Calculated properties

r²SCAN+rVV10 run on amorphous GeS2, reaction Ge-S + H2 → Ge-H + H-S of one molecule with one Ge-S bond, at one 2.33 Å bond picked for a low transition state, with the attacked Ge bonded to 4 S, and the leaving S to 3 Ge at angles of 76° and 81° to the bond, with the molecule beside it, before it reacts (remark: a learned potential made the glass) finished: Bader charge of the attacked Ge = 1.39 e, Bader charge of the leaving S = -0.70 e, Bader charge of the molecule's attacking H = -0.02 e, Bader charge of the transferred H = 0.00 e